DFT results

1. Rb2CuBr3Cl [Immm]: r2SCAN+U+rVV10 states at the Fermi level 0.14 per eV per atom
2. CaY2InN [P4/mmm]: r2SCAN bulk modulus 80 GPa
3. MgPtAu2 [I-4m2]: r2SCAN bulk modulus 152 GPa
4. Sr2Cu4Ga3Al [P-4m2]: r2SCAN reflectance (450 nm) 61 %, reflectance (550 nm) 71 %, reflectance (633 nm) 73 %, reflectance (650 nm) 72 %
5. wadeite-type K2SnSi3O9: r2SCAN mean Bader charge (K) 0.89 e, mean Bader charge (Sn) 2.73 e, mean Bader charge (Si) 3.33 e, mean Bader charge (O) -1.61 e
6. Ba2ZnIn3Sn4 [P-4m2]: r2SCAN mean Bader basin volume (Ba) 30.3 Å³, mean Bader basin volume (Zn) 23.0 Å³, mean Bader basin volume (In) 28.0 Å³, mean Bader basin volume (Sn) 34.0 Å³
7. C17H14N2O4 [P-1]: r2SCAN+rVV10 electron density of states mass 11 m_e, effective density of conduction states at 300 K 8.8e+20 per cm³, distance to the next conduction band 0.00 eV, hole mass 5.5 m_e, hole density of states mass 7.4 m_e, effective density of valence states at 300 K 5.1e+20 per cm³
8. BaCa2Ag2Sn2 [R-3m], 119Sn Mössbauer spectrum: r2SCAN isomer shift against CaSnO3 or SnO2 (Sn) 1.76 mm/s, quadrupole splitting (Sn) 0.15 mm/s, field gradient Vzz (Sn) -1.78 ×10²¹ V/m², field gradient's asymmetry (Sn) 0.00
9. Y4BiN3 [P63/mmc]: r2SCAN interband ε2 (0.5 eV) 34, interband ε2 (0.75 eV) 31, interband ε2 (1 eV) 21, interband ε2 (1.25 eV) 16, interband ε2 (1.5 eV) 13, interband ε2 (2 eV) 4.0
10. RbLuSe2 [P63/mmc]: r2SCAN+rVV10 mean Bader basin volume (Rb) 27.8 Å³, mean Bader basin volume (Lu) 14.7 Å³, mean Bader basin volume (Se) 36.4 Å³
11. YPd3As2 [P-3m1]: r2SCAN interband ε2 (3 eV) 9.9, interband ε2 (5 eV) 7.1
12. Zr2TiRu3 [P4/mmm]: r2SCAN plasma frequency 4.52 eV, rms Fermi velocity 7.20 ×10⁵ m/s, resistivity times mean free path 17.8 ×10⁻¹⁶ Ω m², lowest plasma frequency 4.43 eV, highest plasma frequency 4.56 eV, resistivity times mean free path along best axis 17.5 ×10⁻¹⁶ Ω m²
13. CaRuAl11 [C2/m]: r2SCAN interband ε2 (0.5 eV) 129, interband ε2 (0.75 eV) 84, interband ε2 (1 eV) 65, interband ε2 (1.25 eV) 51, interband ε2 (1.5 eV) 40, interband ε2 (2 eV) 31
14. Ta6CoSn2 [P-62m], 119Sn nuclear gamma resonance (NGR) spectrum: r2SCAN isomer shift against CaSnO3 or SnO2 (Sn) 1.51 mm/s, quadrupole splitting (Sn) -0.76 mm/s, field gradient Vzz (Sn) 9.11 ×10²¹ V/m², field gradient's asymmetry (Sn) 0.00
15. KMgTiCl6 [C2/c]: r2SCAN+U+rVV10 electron density of states mass 10 m_e, effective density of conduction states at 300 K 8e+20 per cm³, distance to the next conduction band of its spin 0.00 eV, distance to the conduction bottom of the other spin 0.65 eV, hole mass 9.0 m_e, hole density of states mass 7.0 m_e
16. CaPdAu4 [F-43m]: r2SCAN states at the Fermi level 0.23 per eV per atom